Formula  Space group  Case  Method  Remark  Result
Ga5P3As2  Cm  at 3 GPa  PBEsol  without LO-TO splitting  highest-frequency Γ mode without LO–TO splitting 385 cm-1
LaHf₂Al₄  #139  -  r²SCAN  -  average volume per atom 21 Å³ per atom
BaCaCu₂Ga₂  #164  -  optB88-vdW  -  average volume per atom 23 Å³ per atom
RbOsF₆  #148  -  evGW0@r2SCAN  -  theoretical VBM–CBM gap 6.6 eV